Computed values

r²SCAN predicts that the YNiAl3 (001) surface (Pnma) (thickness t = 10.6 Å) has a vacuum work function of 2.9 eV.
rMS-RPBEl gives Se substituting for Te (4-fold site) in PdTe4 (Pmna) (1 in 32) a N(E) within ~0.4 eV of EF of 0.485 states/eV per atom.
HSE06 gives a neutral Ni interstitial in TiMoNi4Si9 (Cm) (45-atom cell, from the pure elements) (remark: doubtful: it includes the strain energy of another functional's geometry) an E_f of -0.7 eV.
r²SCAN predicts that ordered Ba0.5Ca0.5TiO3 (P4mm) (remark: doubtful) has a conduction-band effective mass of 0.65 m0.
MACE-MPA-0 (machine-learned potential) predicts that a Ga_Pt center (next to 3 Pt and 3 Te) in Pt2Te3 (C2/m) (substitution level 1/12) has a ΔE_sub of 0.6 eV.
PBEsol predicts that a neutral Ge_Pt center (site 3 of 3) in Pt5NiGe3 (Cm) (27-atom simulation cell) has a N(E) within ~0.4 eV of EF of 0.280 states/eV per atom.
rVV10 gives Mg2MnI6 (P-31m) a B0 of 20 GPa.
r²SCAN gives Y3In3ZrTe8 (R-3m) a lattice parameter along the a axis of 8.663 Å and a cell parameter along the c axis of 24.17 Å.